| Formula | Space group | Theory | Result |
|---|---|---|---|
| tetragonal Ti$_{2}$Sc$_{2}$SbAs | I4mm | r2SCAN meta-GGA | minimum Ti–As interatomic distance 2.75 Å; minimum Sc–As interatomic distance 2.80 Å; minimum Sc–Sb interatomic distance 2.87 Å |
| orthorhombic AuRhLa | Pmma | r2SCAN meta-GGA | smallest rhodium–rhodium separation d$_{min}$ 2.47 Å; minimum Rh–Au interatomic distance 2.65 Å; minimum La–Rh interatomic distance 3.10 Å |
| Na3Rh2S6U | C2/m | r2SCAN meta-GGA | minimum Rh–S interatomic distance 2.44 Å; minimum U–S interatomic distance 2.70 Å; minimum Na–S interatomic distance 2.72 Å |
| CoRuSi | Pnma | r2SCAN meta-GGA | minimum Co–Si interatomic distance 2.25 Å; minimum Ru–Si interatomic distance 2.40 Å |
| monoclinic LiCoSO$_{5}$H | P2$_{1}$/c | r2SCAN+U | minimum H–O interatomic distance 0.97 Å; minimum S–O interatomic distance 1.47 Å; minimum Li–O interatomic distance 1.93 Å; minimum Co–O interatomic distance 2.04 Å |
| monoclinic Ca$_{3}$SbO$_{6}$ | C2/m | r2SCAN meta-GGA | minimum Sb–O interatomic distance 1.97 Å; minimum Ca–O interatomic distance 2.27 Å |
| cubic InAuNiSc | F$\bar{4}$3m | r2SCAN meta-GGA | minimum Ni–In interatomic distance 2.82 Å; minimum Sc–Au interatomic distance 2.82 Å; minimum Sc–Ni interatomic distance 2.82 Å |
| cubic PrB$_{6}$ | Pm$\bar{3}$m | r2SCAN meta-GGA | smallest boron–boron separation d$_{min}$ 1.66 Å; minimum Pr–B interatomic distance 3.04 Å |
| Ti3Mo2Pt | Cmmm | r2SCAN meta-GGA | minimum Ti–Mo interatomic distance 2.69 Å; minimum Ti–Pt interatomic distance 2.73 Å |
| Na3YPu2Te6 | C2/m | r2SCAN+rVV10 | minimum Y–Te interatomic distance 3.09 Å; minimum Pu–Te interatomic distance 3.14 Å; minimum Na–Te interatomic distance 3.21 Å |
| NiPtO2 | R-3m | r2SCAN+U | minimum Pt–O interatomic distance 1.95 Å; minimum Ni–O interatomic distance 1.97 Å |
| monoclinic Pt$_{2}$CoLa$_{6}$ | P2$_{1}$/c | r2SCAN meta-GGA | minimum La–Co interatomic distance 2.62 Å; minimum La–Pt interatomic distance 2.95 Å |
| orthorhombic Pt$_{5}$Ni$_{5}$La$_{2}$ | Pmmm | r2SCAN meta-GGA | smallest nickel–nickel separation d$_{min}$ 2.43 Å; minimum Ni–Pt interatomic distance 2.53 Å; minimum La–Ni interatomic distance 2.98 Å |
| cubic Al$_{7}$Cu | Fm$\bar{3}$m | r2SCAN meta-GGA | smallest aluminum–aluminum separation d$_{min}$ 2.78 Å; minimum Cu–Al interatomic distance 2.78 Å |
| monoclinic AlInCa$_{2}$F$_{8}$ | P2/m | r2SCAN meta-GGA | minimum Al–F interatomic distance 1.80 Å; minimum Ca–F interatomic distance 2.25 Å; minimum In–F interatomic distance 2.41 Å |
| cubic Laves phase Mn$_{2}$U | - | r2SCAN meta-GGA | smallest manganese–manganese separation d$_{min}$ 2.58 Å; minimum U–Mn interatomic distance 3.03 Å |